First-principles data

Task: estimate the r²SCAN+rVV10 result for C8H16Au2N8Ni (space group C2/m).
Answer: magnitude of ms(Ni) with SOC 1.61 Bohr magnetons and net spin magnetic moment including spin–orbit interaction 2.00 μB per formula unit